Simulation summary

According to rev-vdW-DF2, bis(dimethylamino)dimethylsilane (BDMADMS) adsorbed on the bare Pd(111) surface (molecularly adsorbed at 0.95 per nm²) has a shortest bond from adsorbate N to surface Pd of 2.31 Å.